DFT results

1. LiPbAlAs2 in Pmmm, No. 47: SCAN electronic density of states near the Fermi level (within about 0.2 eV) 0.445 states/eV per atom
2. Zn2PbSn in Pm, No. 6, (001)-plane biaxial strain: +2%, cell clamped out of plane: MACE-MPA-0 (machine-learned potential) (remark: doubtful) E_strained − E_unstrained 4.781 meV/atom, average in-plane stress (tensile positive) 1.570 GPa